When substitutional iron on the yttrium site (Fe(Y)) in cubic yttrium sesquioxide (charge +1, spin 2, on the Y site with 6 O at a mean 2.28 Å, about Ci symmetry) is calculated with DD-PBE0 on HSE06 geometries, the net spin on all the Fe atoms is 3.79 electrons, the net spin on all the O atoms is 0.19 electrons and the net spin on all the Y atoms is 0.02 electrons.
We ran PBEsol on HSE06 geometries on Fe on Ga's site next to Sn on Ga's site in wurtzite GaN [P63mc] (charge 0, spin 2, about Cs symmetry) and found that its net spin on all the Fe atoms is 3.42 electrons, its net spin on all the Ga atoms is 0.11 electrons, its net spin on all the N atoms is 0.47 electrons and its net spin on all the Sn atoms is 0.00 electrons.